Calculated properties

| Crystal | Space group | System | Theory | Remark | Surface energy per unit area [J/m²] |
|---|---|---|---|---|---|
| tetragonal ScFe<sub>4</sub>P<sub>2</sub>(201) surface | P4<sub>2</sub>/mnm, No. 136 | - | r2SCAN | - | 1.75 |
| hexagonal Lu<sub>3</sub>Y<sub>3</sub>MoAs<sub>2</sub>(10-10) surface | P-62m, No. 189 | - | PBEsol | - | 0.99 |
| rhombohedral TlScS<sub>2</sub>(0001) surface | R-3m, No. 166 | - | r2SCAN | - | 0.17 |
| Ni2Pd3 | C2/c | (100) surface | r2SCAN | - | 1.55 |
| tetragonal RuBe<sub>8</sub>Ge<sub>7</sub>P<sub>16</sub>(103) surface | P-4, No. 81 | - | r2SCAN | may be polar | 1.23 |
| rhombohedral V<sub>5</sub>Mn<sub>4</sub>Fe(11-23) surface | R-3m, No. 166 | - | r2SCAN | - | 2.48 |
| orthorhombic Ca<sub>2</sub>HfO<sub>4</sub>(010) surface | Pbca, No. 61 | - | r2SCAN | - | 1.20 |
| monoclinic TiPd<sub>4</sub>Zn<sub>3</sub>(001) surface | P2<sub>1</sub>/m, No. 11 | - | r2SCAN | - | 1.27 |